Computed values

## ScAsS (P4/nmm)
PET-OMat-S (machine-learned potential) results
remark: without LO-TO splitting
highest phonon wavenumber at q = 0 (without LO–TO splitting): 268 cm⁻¹